Relaxed structures from a DFT study of these cases:
- dicobalt hexacarbonyl tert-butylacetylene adsorbed on a full inhibitor layer of butanethiol (bound by BuSH → C4H9S* + ½ H2; 5.6 per nm²) on bare TiN(100)
- the reaction [C4H9S]* + CCTBA → [C4H9S]Co2(CO)5(C6H10)* + CO (CCTBA = dicobalt hexacarbonyl tert-butylacetylene) at a full inhibitor layer of butanethiol (bound by BuSH → C4H9S* + ½ H2; 5.6 per nm²) on bare TiN(100)
- the reaction CCTBA → Co2(CO)5(C6H10)* + CO* (CCTBA = dicobalt hexacarbonyl tert-butylacetylene) at a full inhibitor layer of butanethiol (bound by BuSH → C4H9S* + ½ H2; 5.6 per nm²) on bare TiN(100)
- the reaction CCTBA → Co2(CO)6* + C6H10* (CCTBA = dicobalt hexacarbonyl tert-butylacetylene) at a full inhibitor layer of butanethiol (bound by BuSH → C4H9S* + ½ H2; 5.6 per nm²) on bare TiN(100)
- dicobalt hexacarbonyl tert-butylacetylene adsorbed on a full inhibitor layer of butanethiol (bound by BuSH → C4H9S* + ½ H2; 5.6 per nm²), less one molecule per cell, on bare TiN(100)
- the reaction [C4H9S]* + CCTBA → [C4H9S]Co2(CO)5(C6H10)* + CO (CCTBA = dicobalt hexacarbonyl tert-butylacetylene) at a full inhibitor layer of butanethiol (bound by BuSH → C4H9S* + ½ H2; 5.6 per nm²), less one molecule per cell, on bare TiN(100)
- the reaction CCTBA → Co2(CO)5(C6H10)* + CO* (CCTBA = dicobalt hexacarbonyl tert-butylacetylene) at a full inhibitor layer of butanethiol (bound by BuSH → C4H9S* + ½ H2; 5.6 per nm²), less one molecule per cell, on bare TiN(100)
- the reaction CCTBA → Co2(CO)6* + C6H10* (CCTBA = dicobalt hexacarbonyl tert-butylacetylene) at a full inhibitor layer of butanethiol (bound by BuSH → C4H9S* + ½ H2; 5.6 per nm²), less one molecule per cell, on bare TiN(100)

They can include metastable forms and reference structures, such as a clean host or a free molecule. Learned potentials proposed many of the starting structures, and made any amorphous part.

A slab (C52Co2H100N80O6S10Ti80), relaxed in r2SCAN+rVV10 with the first 80 atoms held:
330
Lattice="13.3585 0 0 0 13.3585 0 0 0 32.5" pbc="T T F"
N 0 0 6
N 6.679 0 6
Ti 4.676 0.668 6
Ti 11.355 0.668 6
N 2.672 1.336 6
N 9.351 1.336 6
Ti 0.668 2.004 6
Ti 7.347 2.004 6
N 5.343 2.672 6
N 12.023 2.672 6
Ti 3.34 3.34 6
Ti 10.019 3.34 6
N 1.336 4.008 6
N 8.015 4.008 6
Ti 6.011 4.676 6
Ti 12.691 4.676 6
N 4.008 5.343 6
N 10.687 5.343 6
Ti 2.004 6.011 6
Ti 8.683 6.011 6
N 0 6.679 6
N 6.679 6.679 6
Ti 4.676 7.347 6
Ti 11.355 7.347 6
N 2.672 8.015 6
N 9.351 8.015 6
Ti 0.668 8.683 6
Ti 7.347 8.683 6
N 5.343 9.351 6
N 12.023 9.351 6
Ti 3.34 10.019 6
Ti 10.019 10.019 6
N 1.336 10.687 6
N 8.015 10.687 6
Ti 6.011 11.355 6
Ti 12.691 11.355 6
N 4.008 12.023 6
N 10.687 12.023 6
Ti 2.004 12.691 6
Ti 8.683 12.691 6
Ti 0 0 8.112
Ti 6.679 0 8.112
N 4.676 0.668 8.112
N 11.355 0.668 8.112
Ti 2.672 1.336 8.112
Ti 9.351 1.336 8.112
N 0.668 2.004 8.112
N 7.347 2.004 8.112
Ti 5.343 2.672 8.112
Ti 12.023 2.672 8.112
N 3.34 3.34 8.112
N 10.019 3.34 8.112
Ti 1.336 4.008 8.112
Ti 8.015 4.008 8.112
N 6.011 4.676 8.112
N 12.691 4.676 8.112
Ti 4.008 5.343 8.112
Ti 10.687 5.343 8.112
N 2.004 6.011 8.112
N 8.683 6.011 8.112
Ti 0 6.679 8.112
Ti 6.679 6.679 8.112
N 4.676 7.347 8.112
N 11.355 7.347 8.112
Ti 2.672 8.015 8.112
Ti 9.351 8.015 8.112
N 0.668 8.683 8.112
N 7.347 8.683 8.112
Ti 5.343 9.351 8.112
Ti 12.023 9.351 8.112
N 3.34 10.019 8.112
N 10.019 10.019 8.112
Ti 1.336 10.687 8.112
Ti 8.015 10.687 8.112
N 6.011 11.355 8.112
N 12.691 11.355 8.112
Ti 4.008 12.023 8.112
Ti 10.687 12.023 8.112
N 2.004 12.691 8.112
N 8.683 12.691 8.112
Ti 4.662 0.661 10.234
Ti 11.366 0.674 10.222
Ti 0.655 1.997 10.234
Ti 7.358 2.009 10.223
Ti 3.351 3.345 10.222
Ti 10.005 3.333 10.234
Ti 5.998 4.669 10.235
Ti 12.702 4.681 10.221
Ti 1.991 6.004 10.234
Ti 8.694 6.016 10.222
Ti 11.341 7.34 10.234
Ti 4.687 7.352 10.223
Ti 0.679 8.688 10.222
Ti 7.333 8.676 10.235
Ti 3.326 10.012 10.234
Ti 10.03 10.024 10.221
Ti 12.678 11.348 10.234
Ti 6.022 11.36 10.223
Ti 2.015 12.696 10.222
Ti 8.669 12.684 10.234
N 6.672 0.008 10.266
N 2.665 1.344 10.265
N 9.354 1.326 10.268
N 5.347 2.662 10.268
N 12.016 2.68 10.265
N 1.339 3.997 10.268
N 8.009 4.016 10.266
N 10.69 5.333 10.268
N 4.001 5.352 10.266
N 6.683 6.669 10.269
N 13.352 6.688 10.265
N 2.676 8.005 10.268
N 9.344 8.023 10.265
N 12.026 9.341 10.268
N 5.337 9.359 10.266
N 1.33 10.695 10.265
N 8.018 10.677 10.268
N 4.011 12.012 10.268
N 10.68 12.031 10.265
N 0.004 13.348 10.268
N 4.605 0.636 12.291
N 11.415 0.699 12.255
N 0.599 1.972 12.293
N 7.406 2.034 12.259
N 9.951 3.308 12.294
N 3.398 3.37 12.257
N 5.942 4.643 12.293
N 12.75 4.706 12.254
N 1.935 5.979 12.293
N 8.742 6.042 12.257
N 11.286 7.315 12.293
N 4.734 7.377 12.257
N 0.727 8.714 12.255
N 7.279 8.651 12.295
N 3.271 9.987 12.293
N 10.079 10.05 12.254
N 12.622 11.323 12.293
N 6.07 11.384 12.259
N 2.063 12.721 12.256
N 8.613 12.659 12.291
Ti 6.67 0.024 12.374
Ti 9.365 1.314 12.37
Ti 2.663 1.359 12.374
Ti 5.357 2.65 12.371
Ti 12.015 2.694 12.374
Ti 1.35 3.985 12.371
Ti 8.007 4.03 12.376
Ti 10.701 5.321 12.371
Ti 3.998 5.366 12.376
Ti 6.694 6.656 12.372
Ti 13.35 6.702 12.374
Ti 2.686 7.992 12.371
Ti 9.343 8.038 12.374
Ti 12.038 9.328 12.37
Ti 5.334 9.374 12.375
Ti 1.327 10.71 12.374
Ti 8.029 10.664 12.37
Ti 4.021 12 12.371
Ti 10.678 12.045 12.371
Ti 0.014 13.336 12.37
S 10.27 0.08 14.504
S 6.247 1.421 14.512
S 2.256 2.754 14.514
S 11.621 4.093 14.509
S 7.604 5.42 14.514
S 3.595 6.759 14.515
S 12.949 8.096 14.51
S 8.947 9.438 14.51
S 4.922 10.768 14.516
S 0.92 12.107 14.511
H 12.098 11.282 15.141
H 8.077 12.639 15.129
H 4.057 0.62 15.15
H 0.08 1.933 15.171
H 9.443 3.287 15.171
H 5.425 4.603 15.168
H 1.416 5.941 15.166
H 10.77 7.281 15.164
H 6.77 8.617 15.151
H 2.733 9.969 15.157
C 5.012 0.755 15.67
C 1.037 2.078 15.685
C 10.401 3.43 15.683
C 6.381 4.749 15.683
C 2.37 6.088 15.683
C 11.725 7.428 15.68
C 7.722 8.765 15.672
C 3.688 10.103 15.677
C 13.048 11.433 15.668
C 9.027 12.783 15.657
H 1.399 1.089 15.979
H 10.757 2.442 15.985
H 6.74 3.761 15.982
H 2.73 5.101 15.983
H 12.085 6.442 15.982
H 8.081 7.779 15.975
H 4.036 9.11 15.972
H 0.049 10.447 15.971
H 9.373 11.796 15.974
H 5.361 13.121 15.964
H 8.463 1.318 16.487
H 7.134 10.636 16.548
H 12.457 13.303 16.54
H 4.404 2.609 16.564
H 0.453 3.942 16.574
H 9.825 5.304 16.556
H 5.789 6.615 16.559
H 1.78 7.956 16.56
H 11.134 9.298 16.551
H 3.104 11.968 16.564
C 8.855 0.36 16.842
C 4.853 1.663 16.881
C 0.875 2.984 16.896
C 10.244 4.348 16.886
C 6.218 5.663 16.888
C 2.204 7.002 16.888
C 11.563 8.347 16.882
C 7.543 9.675 16.878
C 3.528 11.012 16.887
C 12.861 12.342 16.873
H 9.838 0.564 17.282
H 5.845 1.903 17.279
H 1.865 3.2 17.316
H 11.235 4.564 17.303
H 7.208 5.887 17.302
H 3.193 7.222 17.308
H 12.554 8.572 17.294
H 8.524 9.881 17.324
H 4.519 11.231 17.302
H 0.482 12.547 17.323
H 8.373 3.53 17.55
H 5.649 8.856 17.476
H 10.967 11.518 17.468
H 6.95 12.944 17.479
H 3.016 0.798 17.595
H 12.364 2.151 17.558
H 4.356 4.824 17.567
H 0.336 6.168 17.555
H 9.701 7.516 17.57
H 1.662 10.182 17.564
C 6.629 9.055 17.927
C 11.944 11.726 17.923
C 7.933 13.156 17.916
C 4.014 1.028 17.985
C 13.355 2.365 17.977
C 9.363 3.74 17.97
C 5.348 5.049 17.979
C 1.326 6.387 17.973
C 10.696 7.734 17.976
C 2.656 10.394 17.975
H 7.028 8.079 18.222
H 12.347 10.754 18.224
H 4.457 0.065 18.263
H 0.415 1.396 18.27
H 9.778 2.77 18.264
H 5.774 4.085 18.278
H 1.748 5.42 18.27
H 11.12 6.768 18.269
H 3.076 9.424 18.262
H 8.324 12.189 18.256
H 7.419 1.722 18.784
H 11.372 0.226 18.903
H 4.764 6.906 18.945
H 0.748 8.244 18.946
H 6.094 10.919 18.914
H 3.439 2.868 18.992
H 12.777 4.216 18.961
H 8.795 5.596 18.95
H 10.111 9.582 18.97
H 2.094 12.247 18.966
C 7.781 0.742 19.101
C 3.893 1.902 19.227
C 13.211 3.245 19.212
C 9.22 4.622 19.204
C 5.205 5.94 19.206
C 1.181 7.273 19.203
C 10.567 8.617 19.211
C 6.456 9.918 19.167
C 2.524 11.272 19.212
C 11.763 12.595 19.158
H 8.741 0.897 19.602
H 4.876 2.1 19.665
H 0.825 3.431 19.676
H 10.192 4.802 19.672
H 6.177 6.136 19.665
H 2.153 7.461 19.668
H 11.546 8.82 19.653
H 7.406 10.032 19.698
H 3.501 11.453 19.671
H 12.711 12.744 19.68
H 7.077 0.353 19.839
H 8.571 4.158 19.95
H 5.74 9.468 19.859
H 11.069 12.134 19.866
H 3.278 1.421 19.991
H 12.571 2.773 19.961
H 4.568 5.474 19.961
H 0.537 6.808 19.953
H 9.949 8.135 19.971
H 1.883 10.805 19.964
H 8.527 11.929 20.565
H 5.57 12.332 21.059
C 8.52 11.942 21.642
O 8.274 8.23 22.04
H 5.925 10.006 22.026
H 5.79 0.413 22.07
O 11.864 0.565 22.107
O 7.821 2.296 22.129
C 5.456 12.733 22.068
O 12.061 10.517 22.154
H 4.393 12.721 22.323
C 10.808 0.273 22.43
C 8.664 9.236 22.422
C 8.339 1.328 22.452
C 10.974 10.613 22.493
C 7.697 11.924 22.702
C 5.742 10.437 23.011
Co 9.268 10.774 22.998
Co 9.151 13.224 22.961
C 6.243 11.886 23.081
H 4.666 10.414 23.2
H 6.235 9.815 23.76
C 6.022 12.426 24.493
H 6.295 0.123 24.556
C 9.15 0.128 24.724
C 9.195 10.497 24.757
H 4.97 12.329 24.767
H 6.616 11.874 25.224
O 9.149 0.29 25.855
O 9.127 10.318 25.884

A slab (C52Co2H100N80O6S10Ti80), relaxed in r2SCAN+rVV10 with the first 80 atoms held:
330
Lattice="13.3585 0 0 0 13.3585 0 0 0 32.5" pbc="T T F"
N 0 0 6
N 6.679 0 6
Ti 4.676 0.668 6
Ti 11.355 0.668 6
N 2.672 1.336 6
N 9.351 1.336 6
Ti 0.668 2.004 6
Ti 7.347 2.004 6
N 5.343 2.672 6
N 12.023 2.672 6
Ti 3.34 3.34 6
Ti 10.019 3.34 6
N 1.336 4.008 6
N 8.015 4.008 6
Ti 6.011 4.676 6
Ti 12.691 4.676 6
N 4.008 5.343 6
N 10.687 5.343 6
Ti 2.004 6.011 6
Ti 8.683 6.011 6
N 0 6.679 6
N 6.679 6.679 6
Ti 4.676 7.347 6
Ti 11.355 7.347 6
N 2.672 8.015 6
N 9.351 8.015 6
Ti 0.668 8.683 6
Ti 7.347 8.683 6
N 5.343 9.351 6
N 12.023 9.351 6
Ti 3.34 10.019 6
Ti 10.019 10.019 6
N 1.336 10.687 6
N 8.015 10.687 6
Ti 6.011 11.355 6
Ti 12.691 11.355 6
N 4.008 12.023 6
N 10.687 12.023 6
Ti 2.004 12.691 6
Ti 8.683 12.691 6
Ti 0 0 8.112
Ti 6.679 0 8.112
N 4.676 0.668 8.112
N 11.355 0.668 8.112
Ti 2.672 1.336 8.112
Ti 9.351 1.336 8.112
N 0.668 2.004 8.112
N 7.347 2.004 8.112
Ti 5.343 2.672 8.112
Ti 12.023 2.672 8.112
N 3.34 3.34 8.112
N 10.019 3.34 8.112
Ti 1.336 4.008 8.112
Ti 8.015 4.008 8.112
N 6.011 4.676 8.112
N 12.691 4.676 8.112
Ti 4.008 5.343 8.112
Ti 10.687 5.343 8.112
N 2.004 6.011 8.112
N 8.683 6.011 8.112
Ti 0 6.679 8.112
Ti 6.679 6.679 8.112
N 4.676 7.347 8.112
N 11.355 7.347 8.112
Ti 2.672 8.015 8.112
Ti 9.351 8.015 8.112
N 0.668 8.683 8.112
N 7.347 8.683 8.112
Ti 5.343 9.351 8.112
Ti 12.023 9.351 8.112
N 3.34 10.019 8.112
N 10.019 10.019 8.112
Ti 1.336 10.687 8.112
Ti 8.015 10.687 8.112
N 6.011 11.355 8.112
N 12.691 11.355 8.112
Ti 4.008 12.023 8.112
Ti 10.687 12.023 8.112
N 2.004 12.691 8.112
N 8.683 12.691 8.112
Ti 4.662 0.661 10.235
Ti 11.367 0.674 10.223
Ti 0.655 1.997 10.235
Ti 7.358 2.009 10.224
Ti 3.351 3.345 10.224
Ti 10.006 3.333 10.235
Ti 5.998 4.669 10.236
Ti 12.702 4.681 10.223
Ti 1.991 6.004 10.235
Ti 8.694 6.017 10.224
Ti 11.342 7.34 10.235
Ti 4.687 7.353 10.224
Ti 0.68 8.688 10.223
Ti 7.334 8.676 10.236
Ti 3.327 10.012 10.235
Ti 10.03 10.024 10.223
Ti 12.678 11.348 10.235
Ti 6.022 11.36 10.224
Ti 2.015 12.696 10.223
Ti 8.669 12.684 10.235
N 6.673 0.008 10.267
N 2.665 1.344 10.266
N 9.355 1.326 10.269
N 5.347 2.662 10.269
N 12.017 2.68 10.266
N 1.34 3.998 10.269
N 8.009 4.016 10.267
N 10.691 5.333 10.269
N 4.002 5.352 10.267
N 6.683 6.669 10.27
N 13.353 6.688 10.266
N 2.676 8.005 10.269
N 9.345 8.023 10.266
N 12.027 9.341 10.269
N 5.337 9.359 10.267
N 1.33 10.695 10.266
N 8.019 10.677 10.269
N 4.011 12.012 10.269
N 10.681 12.031 10.266
N 0.004 13.348 10.269
N 4.606 0.635 12.29
N 11.415 0.698 12.256
N 0.6 1.972 12.292
N 7.406 2.033 12.26
N 9.952 3.308 12.294
N 3.398 3.37 12.258
N 5.944 4.644 12.293
N 12.75 4.706 12.255
N 1.936 5.979 12.293
N 8.742 6.041 12.259
N 11.288 7.315 12.293
N 4.734 7.377 12.259
N 0.727 8.713 12.256
N 7.28 8.651 12.294
N 3.272 9.987 12.293
N 10.079 10.049 12.256
N 12.623 11.323 12.293
N 6.07 11.384 12.26
N 2.063 12.721 12.258
N 8.614 12.659 12.292
Ti 6.669 0.023 12.375
Ti 9.366 1.313 12.371
Ti 2.663 1.359 12.376
Ti 5.357 2.65 12.373
Ti 12.015 2.694 12.375
Ti 1.35 3.985 12.373
Ti 8.007 4.029 12.377
Ti 10.701 5.321 12.372
Ti 3.999 5.366 12.377
Ti 6.694 6.656 12.373
Ti 13.35 6.702 12.375
Ti 2.686 7.992 12.373
Ti 9.343 8.038 12.376
Ti 12.038 9.328 12.372
Ti 5.335 9.374 12.377
Ti 1.327 10.71 12.376
Ti 8.029 10.664 12.371
Ti 4.022 11.999 12.373
Ti 10.679 12.044 12.373
Ti 0.015 13.336 12.372
S 10.273 0.077 14.507
S 6.247 1.418 14.514
S 2.257 2.753 14.515
S 11.62 4.091 14.512
S 7.605 5.418 14.517
S 3.596 6.757 14.517
S 12.951 8.095 14.512
S 8.946 9.434 14.513
S 4.926 10.766 14.519
S 0.922 12.104 14.515
H 12.1 11.282 15.15
H 8.082 12.631 15.133
H 4.057 0.615 15.151
H 0.082 1.932 15.175
H 9.441 3.287 15.176
H 5.426 4.601 15.172
H 1.417 5.94 15.169
H 10.773 7.282 15.169
H 6.767 8.62 15.161
H 2.74 9.963 15.166
C 5.011 0.751 15.672
C 1.04 2.077 15.688
C 10.4 3.427 15.687
C 6.383 4.745 15.686
C 2.373 6.085 15.685
C 11.729 7.427 15.683
C 7.722 8.761 15.678
C 3.696 10.098 15.683
C 13.051 11.431 15.674
C 9.032 12.777 15.661
H 1.402 1.088 15.981
H 10.756 2.438 15.985
H 6.742 3.757 15.983
H 2.732 5.098 15.984
H 12.088 6.44 15.983
H 8.078 7.772 15.975
H 4.046 9.105 15.976
H 0.051 10.445 15.976
H 9.38 11.792 15.978
H 5.361 13.117 15.965
H 8.466 1.312 16.49
H 12.464 13.302 16.547
H 4.4 2.604 16.567
H 0.459 3.941 16.578
H 9.829 5.3 16.566
H 5.798 6.612 16.567
H 1.785 7.953 16.565
H 11.145 9.297 16.557
H 7.147 10.631 16.563
H 3.119 11.964 16.573
C 8.857 0.354 16.845
C 4.852 1.658 16.883
C 0.878 2.983 16.899
C 10.247 4.343 16.892
C 6.221 5.656 16.893
C 2.208 6.998 16.892
C 11.569 8.344 16.886
C 7.554 9.668 16.888
C 3.537 11.005 16.895
C 12.869 12.341 16.879
H 9.838 0.557 17.289
H 5.844 1.901 17.278
H 1.868 3.196 17.321
H 11.24 4.555 17.308
H 7.211 5.874 17.312
H 3.198 7.216 17.311
H 12.56 8.564 17.301
H 8.539 9.87 17.326
H 4.527 11.216 17.315
H 0.491 12.547 17.325
H 5.658 8.868 17.505
H 10.977 11.518 17.482
H 6.951 12.934 17.473
H 3.016 0.797 17.605
H 12.364 2.153 17.557
H 8.374 3.53 17.56
H 4.353 4.823 17.56
H 0.34 6.166 17.558
H 9.703 7.517 17.563
H 1.663 10.182 17.558
C 6.646 9.051 17.944
C 11.954 11.728 17.933
C 7.931 13.149 17.915
C 4.018 1.022 17.989
C 13.354 2.365 17.978
C 9.368 3.733 17.977
C 5.343 5.042 17.978
C 1.331 6.382 17.975
C 10.696 7.731 17.975
C 2.656 10.389 17.976
H 7.037 8.068 18.226
H 12.359 10.757 18.237
H 4.459 0.056 18.259
H 0.412 1.395 18.271
H 9.779 2.759 18.264
H 5.764 4.075 18.276
H 1.75 5.413 18.269
H 11.115 6.763 18.267
H 3.069 9.416 18.264
H 8.322 12.184 18.259
H 7.403 1.714 18.777
H 11.383 0.231 18.906
H 3.453 2.858 19.008
H 12.781 4.217 18.962
H 8.818 5.588 18.97
H 4.768 6.899 18.95
H 0.76 8.237 18.955
H 10.121 9.582 18.966
H 6.153 10.915 18.951
H 2.093 12.241 18.968
C 7.767 0.735 19.097
C 3.909 1.891 19.236
C 13.209 3.243 19.214
C 9.236 4.609 19.216
C 5.199 5.928 19.208
C 1.189 7.264 19.208
C 10.561 8.611 19.211
C 6.502 9.907 19.193
C 2.519 11.265 19.214
C 11.776 12.602 19.165
H 8.723 0.896 19.605
H 4.895 2.087 19.666
H 0.822 3.424 19.682
H 10.21 4.777 19.683
H 6.17 6.112 19.674
H 2.161 7.446 19.674
H 11.536 8.8 19.669
H 7.46 10.003 19.714
H 3.494 11.442 19.677
H 12.725 12.755 19.685
H 7.06 0.344 19.831
H 5.787 9.465 19.892
H 11.084 12.144 19.877
H 3.3 1.407 20.003
H 12.564 2.774 19.96
H 8.585 4.145 19.961
H 4.553 5.464 19.957
H 0.543 6.799 19.956
H 9.926 8.133 19.96
H 1.874 10.799 19.963
H 8.551 11.959 20.585
H 5.571 12.233 21.076
C 8.542 12.009 21.662
H 5.709 0.352 22.045
O 11.753 0.812 21.981
O 7.627 2.344 22.064
H 6.048 9.955 22.117
C 5.436 12.655 22.074
O 8.508 8.306 22.202
O 12.163 10.793 22.258
H 4.377 12.589 22.333
C 10.724 0.483 22.35
C 8.202 1.412 22.399
C 8.836 9.348 22.539
C 11.069 10.849 22.584
C 7.72 11.987 22.721
Co 9.102 0.011 22.933
C 5.847 10.409 23.088
Co 9.351 10.936 23.062
C 6.271 11.885 23.109
H 4.775 10.337 23.285
H 6.376 9.84 23.855
H 6.249 0.166 24.535
C 6.028 12.457 24.504
C 9.122 0.324 24.687
C 9.284 10.706 24.828
H 4.982 12.318 24.786
H 6.649 11.956 25.249
O 9.133 0.523 25.812
O 9.214 10.548 25.957
